PET-OMat-S (machine-learned potential) gives NiZr3Si4 [#6] a lowest zone-center optical phonon frequency (negative if imaginary) of 104.5 cm⁻¹.